Calculated properties

Q: What does MS1 give for a two-dimensional structure of Ga2In6TeSe7 (remark: doubtful)?
A: The ionization potential is 5.89 eV.

Q: What does r2SCAN meta-GGA give for monoclinic Ga2InAlPSb3 (Pm, No. 6)?
A: The lattice constant a is 7.452 Å, the lattice constant b is 4.289 Å and the lattice constant c is 7.493 Å.

Q: What does HISS give for the (010) surface of Ru3Co2Ni2 (Cm) (6.4 Å film) (remark: doubtful: the run may have ended in a false, metastable or unconverged electronic or spin state)?
A: The work function is 4.15 eV.

Task: estimate the r2SCAN meta-GGA result for orthorhombic Ga6PSb5 (Pmm2, No. 25).
Answer: calculated widest gap near the Fermi level 0.292 eV and calculated gap between filled and empty levels 0.292 eV

Task: estimate the r2SCAN+D3(BJ) result for a two-dimensional structure of beta-TcCl3 (3-layer stack).
Answer: mean distance to the nearest neighbour 2.361 Å, height between the outermost atoms 15.28 Å and mean spacing of the layers 5.977 Å

Q: What does DFT-LDA give for hexagonal TiNi6Ge4 (P-6m2, No. 187) (remark: doubtful: it includes the strain energy of another functional's geometry)?
A: The formation energy is -0.43 eV/atom.

Q: What does DFT-LDA give for CaLaInSn (F-43m)?
A: The density of states within about 0.4 eV of the Fermi level is 0.693 states/eV per atom.

Q: What does HSE12 give for a (110)-oriented film of PdPtFe3Mn (~8 Å thick, indexed on the ordered crystal's axes)?
A: The density of states within about 0.2 eV of the Fermi level is 0.245 states/eV per atom, the spin polarisation near the Fermi level is -24.56 % and the largest spin moment on one atom is 4.179 μB.